r2SCAN meta-GGA gives UNiZn (#189) a formation energy of -0.20 eV/atom.
HSE06 hybrid DFT gives Pb8Te (#166) a calculated band gap of 0.00 eV.
r2SCAN meta-GGA gives the (001) facet of FeAsSe (#14) (no spin) a surface energy of 1.01 J/m2.
HSE06 hybrid DFT predicts that PuNbO4 (#15) has a formation energy of -3.18 eV/atom.
r2SCAN meta-GGA predicts that Li2Sr3Sn5 (#127) has a volume of 27.7 Å³/atom.
r2SCAN meta-GGA gives interstitial Al in Ca2GdO3 (P-3m1) (remark: for that concentration alone, with the framework broken) a binding energy of one added Al atom of -4.01 eV.
r2SCAN meta-GGA gives the (0001) surface of Y3Cu2Al7 (R-3m) a work function of 3.14 eV.
Experimentally, PdSi (Pnma) has a density of 7.69 g/cm³. DFT-LDA gives orthorhombic PdSi a density of 7.84 g/cm³, an energy above competing phases of -62 meV/atom and a states at Fermi level of 0.25 per eV per atom.
r2SCAN+rVV10 predicts that V8N (#136) has a formation energy of -0.40 eV/atom.
r2SCAN meta-GGA gives the (100) surface of CoAl2 (Fd-3m) (no spin) a work function of 4.40 eV.
r2SCAN+rVV10 predicts that NdVO4 (I41/amd) has a density of 4.98 g/cm³ and an energy above competing phases of -232 meV/atom.
derived from HSE06, and from the study of a defect (r2SCAN, against HSE06's band edges) predicts that a hydrogen interstitial defect in ferroelectric orthorhombic ZrO2 has a formation energy of H⁺ at hydrogen's donor level of 1.99 eV.